Calculated properties

HfTiAg10 (space group I4/mmm); PBEsol; volume 16.9 Å³/atom
MgSr2S2Br2 (space group I4/mmm, #139); PBEsol; volume 26.3 Å³/atom
GaY3Se4S2 (space group P1, #1); PBEsol; volume 24.1 Å³/atom
AlAu (space group Pnma, #62); PBEsol; volume 17.1 Å³/atom
IrFeV6 (space group Pm-3, #200); BEEF-vdW; volume 13.2 Å³/atom
Ca2Al3GaB4O14 (space group R3); MACE-MPA-0 (machine-learned potential); volume 13.6 Å³/atom
SnTlCaNa (space group F-43m, #216); r²SCAN+D3(BJ)-ATM; volume 27.1 Å³/atom
SnMgCs2Te4 (space group I-42m, #121); r2SCAN; volume 40.3 Å³/atom